DFT results

We ran MS1 on BaIn2Ga2 [I4/mmm] (at 2 GPa) and found that its calculated energy band gap is 0.00 eV. We ran HSE06 hybrid DFT on Zr₂PdAu [Fm3̄m] and found that its calculated energy band gap is 0.00 eV.